Computed values

When In₂Ga₂PSb₃ (space group P4̄m2, no. 115) is calculated with r2SCANh, the calculated smallest direct gap is 0.572 eV.